First-principles data

- HfO₂ in the tetragonal P42/nmc structure with Sr replacing 9.38% of the cations, charge-balanced by vacancies on 4.69% of the O sites, 0 GPa, Hf₂₉Sr₃O₆₁ quasirandom supercell, single configuration: r2SCAN+rVV10 (remark: the tetragonal cell is distorted, and is tetragonal only on average) mean Born dynamical charge of Sr 2.59 e, mean Born dynamical charge of Hf 5.15 e, mean Born dynamical charge of O -2.58 e
- polar Pca2₁ HfO₂ containing Sr on 3.12% of cation sites together with compensating O-site vacancies on 1.56% of O sites, (001)-oriented film at -3% biaxial strain, single Hf₃₁SrO₆₃ special quasirandom structure: r2SCAN+rVV10 mean Born dynamical charge of Sr 2.69 e, mean Born dynamical charge of Hf 5.18 e, mean Born dynamical charge of O -2.59 e
- monoclinic P21/c ZrO₂ co-doped with Sr (3.12%) and Mo (3.12%) on the cation sublattice, 0 GPa, Zr₃₀SrMoO₆₄ quasirandom supercell, single configuration: r2SCAN+rVV10 mean Born dynamical charge of Sr 2.63 e, mean Born dynamical charge of Zr 5.33 e, mean Born dynamical charge of Mo 6.46 e, mean Born dynamical charge of O -2.64 e